Calculated properties

Calculations on LaCo3Si2 (Imma, No. 74) with r²SCAN yield an average interband ε₂ between 800 and 2500 nm of 37.
Calculations on TiCoIn (P-62m) with r²SCAN yield an average interband ε₂ between 800 and 2500 nm of 29.
Calculations on LiRuGa2 (Fm-3m, No. 225) with r²SCAN yield an average interband ε₂ between 800 and 2500 nm of 28.
Calculations on CuAg2Au8 (C2/m, No. 12) with r²SCAN yield an average interband ε₂ between 800 and 2500 nm of 16.
Calculations on Y2Pd6Sn (P-3m1) with r²SCAN yield an average interband ε₂ between 800 and 2500 nm of 31.
Calculations on Mn3Co2 (R-3m) with r²SCAN yield an average interband ε₂ between 800 and 2500 nm of 33.
With r²SCAN, we obtain for PtAg4Au (P4/mmm, No. 123) an average interband ε₂ between 800 and 2500 nm of 23.
With r²SCAN, we obtain for MgRhGa2 (P21/c, No. 14) an average interband ε₂ between 800 and 2500 nm of 34.
Calculations on La2Ir4SnSb3 (P-4m2, No. 115) with r²SCAN yield an average interband ε₂ between 800 and 2500 nm of 21.
With r²SCAN, we obtain for VRu5Ga4 (P4/mmm, No. 123) an average interband ε₂ between 800 and 2500 nm of 29.
With r²SCAN, we obtain for Ta5SnB2 (I4/mcm, No. 140) an average interband ε₂ between 800 and 2500 nm of 34.
Calculations on Mo3Al2GeSi3 (C2) with r²SCAN yield an average interband ε₂ between 800 and 2500 nm of 10.
With r²SCAN, we obtain for MgAu7Al2 (I4/mmm, No. 139) an average interband ε₂ between 800 and 2500 nm of 46.
Calculations on TiRhPdCu (Pmmm, No. 47) with r²SCAN yield an average interband ε₂ between 800 and 2500 nm of 25.
Calculations on Ag5Au5Zn2 (C2/m, No. 12) with r²SCAN yield an average interband ε₂ between 800 and 2500 nm of 33.
Calculations on Ni2RuRh5 (I4/mmm, No. 139) with r²SCAN yield an average interband ε₂ between 800 and 2500 nm of 78.
With r²SCAN, we obtain for Hf3Zr3PtBi2 (P-62m, No. 189) an average interband ε₂ between 800 and 2500 nm of 30.
With r²SCAN+rVV10, we obtain for Ho6FeSb2 (P-62m, No. 189) an average interband ε₂ between 800 and 2500 nm of 30.
With r²SCAN, we obtain for Ti2Co2Ga (P4/mbm, No. 127) an average interband ε₂ between 800 and 2500 nm of 38.
Calculations on Mn2TiSi (P4/mmm) with r²SCAN yield an average interband ε₂ between 800 and 2500 nm of 29.
Calculations on ZrPt6Ga (P4/mmm, No. 123) with r²SCAN yield an average interband ε₂ between 800 and 2500 nm of 25.
With r²SCAN+rVV10, we obtain for LaScC (Pmmn, No. 59) an average interband ε₂ between 800 and 2500 nm of 17.
Calculations on Mg4Ir2GaSi (P-6m2, No. 187) with r²SCAN yield an average interband ε₂ between 800 and 2500 nm of 11.
Calculations on La3Al2Sn4 (C2/m, No. 12) with r²SCAN yield an average interband ε₂ between 800 and 2500 nm of 31.
With r²SCAN, we obtain for Y2IrSn6 (Cmmm) an average interband ε₂ between 800 and 2500 nm of 34.
With r²SCAN, we obtain for Zr2Cu2Ag (P4/mbm, No. 127) an average interband ε₂ between 800 and 2500 nm of 28.
With r²SCAN, we obtain for NiRu2Ir3 (C2/m, No. 12) an average interband ε₂ between 800 and 2500 nm of 114.
Calculations on Ca2PtSb (P21/m, No. 11) with r²SCAN+rVV10 yield an average interband ε₂ between 800 and 2500 nm of 9.4.
With r²SCAN, we obtain for CaLaIrCu (Amm2, No. 38) an average interband ε₂ between 800 and 2500 nm of 23.
Calculations on Y3ZrAl8 (P3m1, No. 156) with r²SCAN yield an average interband ε₂ between 800 and 2500 nm of 37.
With r²SCAN, we obtain for La2Co2Si (C2/c, No. 15) an average interband ε₂ between 800 and 2500 nm of 43.
Calculations on LiCu2Ge (Fm-3m, No. 225) with r²SCAN yield an average interband ε₂ between 800 and 2500 nm of 6.2.